Compound; Symmetry; Case; Theory; Workfunction [eV]
Li2AgSn; F-43m; (110) surface, 9.3 Å film; GGA-PBE; 4.13